Cu3NiTe2Se2 in Cmm2 was studied in DFT-LDA (remark: doubtful: it includes the strain energy of another functional's geometry), where its mixing energy relative to Cu₃NiTe₄ and Cu₃NiSe₄ in the P4̄3m structure equals -10.84 meV/atom.